{"compound": "ScTaAl4", "space_group": "F-43m", "system": "neutral Sc vacancy defect (Vac(Sc)), 24-atom host supercell", "method": "r2SCAN", "average outward movement of the atoms coordinating the defect site [Å]": -0.004, "maximum displacement of a host atom from its unrelaxed position [Å]": 0.023}
{"compound": "ordered Mg0.25Cd0.625Hg0.125Te", "space_group": "Cm", "system": "neutral Cd vacancy defect (Vac(Cd)) (site 3 of 3), 32-atom host supercell", "method": "r2SCAN", "average outward movement of the atoms coordinating the defect site [Å]": -0.179, "maximum displacement of a host atom from its unrelaxed position [Å]": 0.280}
{"compound": "GdPd2O4", "space_group": "I4_1/a", "system": "neutral Gd on the Pd site (Gd(Pd)), 28-atom host supercell", "method": "PBEsol", "average outward movement of the atoms coordinating the defect site [Å]": 0.207, "maximum displacement of a host atom from its unrelaxed position [Å]": 0.237}
{"compound": "Zr3Ni4Si2", "space_group": "P31m", "system": "neutral Ni vacancy defect (Vac(Ni)) (12-fold site), 27-atom host supercell", "method": "r2SCAN", "average outward movement of the atoms coordinating the defect site [Å]": 0.005, "maximum displacement of a host atom from its unrelaxed position [Å]": 0.105}